Crystal	Symmetry	Case	Method	Seebeck coefficient S at T = 600 K and doping concentration 1e+18 cm⁻³ [uV/K]	Seebeck coefficient S at T = 600 K and doping concentration 1e+19 cm⁻³ [uV/K]	Seebeck coefficient S at T = 600 K and doping concentration 1e+20 cm⁻³ [uV/K]	Seebeck coefficient S at T = 600 K and doping concentration 1e+21 cm⁻³ [uV/K]
monoclinic ZnC4N2H4I2	P2_1/m	free carriers (electrons)	HSE06 + spin-orbit coupling	-730	-531	-333	-134
monoclinic La4N2Se3	C2/c	valence-band holes	HSE06 + spin-orbit coupling	734	535	338	146